Calculated properties

crystal & symmetry & case & method & remark & result \\
\hline
hexagonal tantalum diboride & - & Se incorporated on the B sublattice, on 1 of 16 sublattice sites & SevenNet-l3i5 (machine-learned potential) & - & substitution energy E$_{sub}$ 4.92 eV \\
InGa2N2As & Imm2 & (010) surface, 7.3 Å film & vdW-DF-cx & - & surface energy per unit area 0.92 J m⁻² \\
O$_{6}$RuScSr$_{2}$ & No. 148 & neutral lithium at an interstitial site (Li$_{\mathrm{i}}$), periodic cell with 30 atoms & vdW-DF-C09 & not the ground state & net μ$_{spin}$ per cell 7.989 μB; maximum spin magnetic moment on a single atom 1.668 μB \\
cerium dicarbide (CeC$_2$) & - & (110) surface slab, ca. 10 Å thick, outermost cerium exchanged for calcium & r2SCAN & doubtful & work function φ 2.86 eV \\